DFT results

crystal & method & remark & result \\
\hline
isolated Au adatom at the B-type step (triangular microfacet) on Cu(111) & r2SCAN+rVV10 & - & distance to the nearest Cu atom (at the step's foot) 2.56 Å; Bader charge (at the step's foot) -0.40 e; magnitude of its Hirshfeld spin moment (at the step's foot) 0.00 μB \\
Ru monomer on a monolayer of Cu strained pseudomorphically to Ir(111) & r2SCAN+rVV10 & the added element's arrangement is assumed & distance to the nearest Cu atom (at the easiest hop's saddle) 2.34 Å; height above the clean surface's outermost atom (at the easiest hop's saddle) 1.14 Å; Bader charge (at the easiest hop's saddle) 0.07 e; magnitude of its Hirshfeld spin moment (at the easiest hop's saddle) 2.44 μB \\
a single Mo adatom on two layers of pseudomorphic Cu on Co(0001) & RPBE & the added element's arrangement is assumed & distance to the nearest Cu atom (at the easiest hop's saddle) 2.58 Å; height above the clean surface's outermost atom (at the easiest hop's saddle) 2.08 Å; Bader charge (at the easiest hop's saddle) 0.39 e; magnitude of its Hirshfeld spin moment (at the easiest hop's saddle) 3.99 μB \\